Ti3SnN (space group Cmcm), Mo substituting for Ti (15-fold site), 1 in 18 by r2SCAN -> electronic density of states near the Fermi level (within about 0.4 eV) 0.609 states/eV per atom
Ga4K3RbH4 (space group Pm) by r2SCAN -> formation enthalpy -0.24 eV per atom
Bi5SbTe9 (space group P3m1), substitutional Sn impurity at the Bi site (site 4 of 5), 1 in 15 by PET-OMat-S+D3(BJ) (machine-learned potential) -> energy of substitution -0.13 eV
CuIr2Sc3 (space group Cmmm), (100) facet, 9.1 Å film by vdW-DF3-opt2 -> electron work function 3.90 eV